DFT results

1. BLiO4Si [I-4, #82]: DFT-r2SCAN shear modulus 77 GPa, Young's modulus 184 GPa